Q: What does HSE give for a Si atom (bonded to 2 O at 1.61 to 1.89 Å, 1 S at 2.06 Å and 1 Si at 2.35 Å; bonded to the added S; at the Si0.75Ge0.25/SiO2 interface at the channel's upper face) at a Si dangling bond (backed by one Ge, one O and one Si) with added S (charge +1; at the Si0.75Ge0.25/SiO2 interface at the channel's upper face) in a stack of HfO2/SiO2 bilayer on (001)-oriented Si0.75Ge0.25 epitaxially strained to the Si lattice (remark: one small model of the interface; the alloy is an ordered stand-in; the defect has rebonded away from its first site)?
A: The intrinsic-atomic-orbital (IAO) charge of Si (ground state) is 1.06 e.

Task: estimate the HSE result for a Si atom (bonded to 4 O at 1.58 to 1.72 Å; 4.2 Å from the defect's centre; 0.9 Å into the amorphous SiO2 from the interface) at interstitial H (charge +1; 0.9 Å into the amorphous SiO2 from the interface) in a stack of amorphous HfO2 on amorphous SiO2 (remark: one small model of the interface).
Answer: intrinsic-atomic-orbital (IAO) charge of Si (ground state) 1.75 e

Task: estimate the HSE result for a Si atom (bonded to 3 O at 1.60 to 1.62 Å and 1 Si at 2.37 Å; 1.3 Å from the defect's centre; 4.1 Å into the amorphous SiO2 from the interface) at an O vacancy (charge 0; 3.1 Å into the amorphous SiO2 from the interface) in a stack of amorphous Al2O3 on amorphous SiO2 (remark: one small model of the interface).
Answer: intrinsic-atomic-orbital (IAO) charge of Si (ground state) 1.45 e

Q: What does HSE give for a Si atom (bonded to 4 O at 1.60 to 1.63 Å; 3.7 Å from the defect's centre; 1.7 Å into the amorphous SiO2 from the interface) at interstitial H (charge 0; spin moment 1 μB; 2.0 Å into the amorphous SiO2 from the interface) in a stack of Si(111) with an overlayer of SiO2 (remark: one small model of the interface; a bond of the stack has broken)?
A: The intrinsic-atomic-orbital (IAO) charge of Si (ground state) is 1.82 e.